Simulation summary

AM05 predicts that lithium cesium sulfate (CsLiSO4) [F-43m] has a minimum optical phonon frequency ω_min at the Γ point (imaginary modes negative) of 48.93 cm⁻¹, an orientationally averaged electronic relative permittivity εr,∞ of 2.319, a n∞ (orientational average) of 1.523 and a birefringence (ne − no) of 0.000. HSE06 predicts that ScAgCuGa [F-43m] has a bulk modulus B of 101 GPa. LDA predicts that RbAlPH [P63mc] has a minimum optical phonon frequency ω_min at the Γ point (imaginary modes negative) of 66.70 cm⁻¹. r²SCAN predicts that InAl2PAs2 [P3m1] has a bulk modulus B of 74 GPa.